Within r²SCAN, the (1 0 1) KMnCl₃ surface (P4/mbm) (8.1 Å film) (remark: not the ground state) is found to have a magnetization M of 1.00 μB/atom.

Within HSE, the (1 1 0) Ti₃Au₅ surface (P4/mmm) (7.2 Å film) is found to have a magnetization M of 0.58 μB/atom.